{"compound": "Rh(OAc)3⁻(g) → Rh(OAc)2(g) + OAc⁻(g)", "method": "ωB97M-V//ωB97X-D3(BJ)", "remark": "not checked against measurements", "D(0 K) [eV]": 1.81}